Simulation summary

IrH(CO)4 + O2 + H2 thermal ALD of Ir on an Ir(111) substrate, reactants dosed in the order listed, doses: 10 Pa for 2 s then 100 Pa for 10 s then 100 Pa for 10 s, with 5 s purges
functional: a mean-field microkinetic model on optB88-vdW//rev-vdW-DF2 (worse than guessing on published processes)
remark: this model missed its lab check; the model has no sink for the precursor's carbon, so any that stays limits growth; unlimited, CVD-like growth from an endless supply of gas
net Ir growth per cycle (100 °C): 7.8 atoms/nm²
net Ir growth per cycle (200 °C): 3100 atoms/nm²
net Ir growth per cycle (300 °C): 130000 atoms/nm²

IrSi thermal ALD (IrF6 → SiCl4 → H2 pulse sequence) on IrSi(011) (Si-terminated, b < a < c), doses: 10 Pa for 2 s then 100 Pa for 10 s then 100 Pa for 10 s, with 5 s purges
functional: a mean-field microkinetic model on RPBE//rev-vdW-DF2 (worse than guessing on published processes)
remark: this model missed its lab check; saturation is unsure, as dense layers rebuild the surface; no growth of IrSi; that may be false, as this functional puts deposition too far uphill
net Ir growth per cycle (100 °C): 0.00 atoms/nm²
net Si growth per cycle (100 °C): 0.00 atoms/nm²